a parallel bilayer of WS2 in AbA AbA stacking (at -4% biaxial strain, sites lettered from the bottom, anions in capitals) was studied in HSE06-D3(BJ) on r2SCAN+rVV10 geometries (remark: not checked against measurements; sensitive to the layer spacing, which this method didn't relax), where its E − E(AbA BcB) equals 111.51 meV per unit cell.